PBE0-D3(BJ) gives gaseous [La(SiMe3)3]2 a μ of 0.42 D, a HOMO level of -4.83 eV, a theoretical HOMO-LUMO energy gap of 3.32 eV, a ZPE of 1740.7 kJ/mol, a standard entropy S° at 298 K of 1231 J/(mol K) and a calculated harmonic wavenumber of the strongest IR absorption band of 844 cm-1.

rev-vdW-DF2 predicts that Ni2Si (Pnma) (remark: not checked against measurements) has a Gibbs free energy of formation at 200 °C (harmonic approximation) of -0.540 eV per atom, a Gibbs free energy of formation at 300 °C (harmonic approximation) of -0.541 eV per atom and a Gibbs free energy of formation at 400 °C (harmonic approximation) of -0.543 eV per atom.